DFT results

compound & space group & system & theory & remark & result \\
\hline
gaseous Rh(C2H4)2(acac) & - & acac: acetylacetonate & ωB97X-D3(BJ) & - & molecular dipole moment 1.29 D \\
iodine–cesium neutral-atom pair in isolation & - & most stable electronic state found, E = 0 for the dissociated atoms & scalar-relativistic Hartree-Fock & not checked against measurements & pair interaction energy at an interatomic distance of 2.4 Å 2.325 eV; pair interaction energy at an interatomic distance of 2.6 Å -0.211 eV; pair interaction energy at an interatomic distance of 2.8 Å -1.624 eV \\
O-site N dopant in amorphous InGaZnO (In/Ga/Zn = 1/1/4) & - & O position with an original first shell of Ga at 1.83 Å, Zn at 1.98 Å and In at 2.05 Å, E$_C$ − E$_F$ = 0, w.r.t. ½N$_2$ and ½O$_2$ & r2SCAN & a learned potential made the glass; not checked against measurements, and a related check on crystals missed; a single hole may be bound too weakly; one site in one model & charged-state formation energy (q = 0) 4.70 eV \\
Ag at the Σ9 symmetric tilt GB in bcc Mo with boundary plane (221) and tilt axis [1-10] & - & replacing Mo, 3.36 solute atoms per nm² & r2SCAN & - & shortest Ag-Mo contact 2.60 Å; silver solute charge by Bader partitioning -0.77 e; expansion normal to the boundary relative to the clean boundary 0.04 Å \\
amorphous In-Ga-Zn oxide (In:Ga:Zn = 3:1:2) & - & O atom (bonded to 3 In and 1 Zn; 2.76 Å from the defect) at interstitial H (charge -1; as H on metal; nearest metals In at 1.8 Å, In at 2.1 Å, Zn at 2.6 Å, Ga at 3.1 Å and In at 3.2 Å) & r2SCAN & such values missed their lab check; a learned potential made the glass; usually not the lowest form at this charge; the sign means little, as η is near 1 & C_Q (e²qQ/h) of ¹⁷O -1.57 MHz; quadrupole asymmetry parameter η 0.98 \\
the reaction AlH2I* → AlH2* + I* on Al-terminated Al3Ti(110) & - & - & harmonic transition-state theory on optB88-vdW//rev-vdW-DF2 & the same calculation in rev-vdW-DF2 missed its lab check on barriers & log10(k$_1$/s⁻¹), forward step, T = 200 °C 10.8; log10(k$_1$/s⁻¹), forward step, T = 300 °C 11.1; log10(k$_1$/s⁻¹), forward step, T = 400 °C 11.4; common logarithm of the rate constant of the back reaction in s⁻¹ per site, at 300 °C and unit coverages 11.9; log10 of the reaction probability per gas-surface collision at 300 °C 0.0 \\
In3AlAs4 & P-43m & Hf on Al's site, an ordered alloy & r2SCAN+rVV10 & - & hafnium Bader net charge at a total defect charge of +1 1.85 e \\
amorphous phase of Zn$_2$SiO$_4$ & - & reaction Si-O + HF → Si-F + H-O of one molecule with one Si-O bond, at one 1.65 Å bond picked for a low product, with the attacked Si bonded to 4 O, and the leaving O to 1 Si and 2 Zn at angles of 119° and 123° to the bond, before the molecule comes & r2SCAN+rVV10 & a learned potential made the glass & Bader atomic charge Q of the attacked silicon centre 3.22 e; net Bader charge on the departing O -1.48 e \\
(Ca, Ti)-codoped w-AlN with Ca on 16.7% and Ti on 16.7% of cation sites & - & (0001) thin film under +2% biaxial strain, one quasirandom Al$_{32}$Ca$_8$Ti$_8$N$_{48}$ supercell & r2SCAN+rVV10 & this method missed its lab check & thickness-mode electromechanical coupling coefficient kt² 13.7 % \\
amorphous mixed oxide of indium, gallium and zinc in the atomic proportions 5:1:6 & - & Zn atom (bonded to 3 O and 1 H; to 4 O without the defect; 1.72 Å from the defect) at an O vacancy holding one H (charge +1; as H on metal; the missing O was bonded to 1 In, 1 Ga and 1 Zn; nearest metals Zn at 1.8 Å, Ga at 2.0 Å, In at 2.7 Å, Zn at 3.3 Å and Zn at 3.4 Å) & HSE06 on r2SCAN geometries & such values missed their lab check; a learned potential made the glass & zinc-67 quadrupolar coupling C_Q -26.7 MHz \\
CoAl (cobalt aluminide) & No. 221 & substrate-free layer, 0.73 nm thick, parallel to the (111) plane, 9 atomic layers thick, Al-terminated top and bottom, current in the [1-21] direction at 300 K & PBEsol & not checked against measurements & ballistic Landauer conductance per width 6.26 G₀/nm; specific ballistic conductance G$_b$/A 0.662 ×10¹⁵ S/m²; ballistic conductance per area normalized to the bulk value 1.48; electrical conductivity normalized to the bulk value for the same constant relaxation time 1.29 \\
oxidation of the Si–Si bond in the silicon cluster model Si(SiH$_3$)$_3$–SiH$_3$ by aqueous peracetic acid & - & extra explicit H2O: 3, etchant: 1 mol/L, mechanism: one-step oxidation & B3LYP-D4/C-PCM & this method missed its lab check & free energy rise between the two structures that determine the ωB97M-V barrier (25 °C) 104.6 kJ/mol \\
transition state of the gas-phase reaction Hf(CH3)2Cp2 + Si(O)(OSiH3)2 → Hf(OSi(OSiH3)2(cyclo[CHCHCHCHCH]))(CH3)2Cp & - & singlet path; second reactant: a molecular model of a silanone, which is an Si=O; surface modeled: silica & ωB97X-D3(BJ) & - & imaginary frequency magnitude 70 cm^-1; net Hirshfeld charge on the first reactant moiety -0.01 e \\
amorphous Al$_2$O$_3$ surface with an OH density of 7.2 nm⁻² & - & reaction Mo(CO)6 → Mo(CO)5* + CO at a full inhibitor layer of (dimethylamino)trimethylsilane (bound by SiMe3(NMe2) + H* → SiC3H9* + C2H7N; 2.7 per nm²), 1.11 nm² supercell, gas pressure 10 Pa & transition-state theory on optB88-vdW//r2SCAN+rVV10 & not checked against measurements; from a constrained structure, not a true saddle; one patch of a glass that a learned potential made; the separated products may be too high; the slab has a lower form; with estimated vibrations & base-10 logarithm of the per-site net rate in s⁻¹ at 150 °C, assuming no competing reactions -17.5; base-10 logarithm of the per-site net rate in s⁻¹ at 250 °C, assuming no competing reactions -14.2; base-10 logarithm of the per-site net rate in s⁻¹ at 350 °C, assuming no competing reactions -11.9 \\
P at the Σ3 (111)[1-10] symmetric tilt grain boundary of bcc W & - & area per solute atom of 0.70 nm² & r2SCAN & only its sign was checked against measurements & Rice-Wang strengthening energy per solute atom (positive = strengthening, negative = embrittling), solute in its most stable site on either fracture surface -0.86 eV; solute-induced change in work of separation, with the solute at its most stable site on either fracture surface -0.20 J/m² \\
reaction Sc(acac)3* + H* → Sc(acac)2* + Hacac* on Al/Sc-terminated Al3Sc(111) & - & Hacac: acetylacetone (enol), acac: acetylacetonate & harmonic transition-state theory on r2SCAN+rVV10//rev-vdW-DF2 & the same calculation in rev-vdW-DF2 missed its lab check on barriers; DFT didn't follow the whole path & log₁₀(k$_1$/s⁻¹), forward step, per site with θ = 1 for each adsorbed reactant, T = 200 °C -8.5; log₁₀(k$_1$/s⁻¹), forward step, per site with θ = 1 for each adsorbed reactant, T = 300 °C -4.7; log₁₀(k$_1$/s⁻¹), forward step, per site with θ = 1 for each adsorbed reactant, T = 400 °C -2.0; common logarithm of the rate constant of the back reaction in s⁻¹ per site, at 300 °C and unit coverages 7.8 \\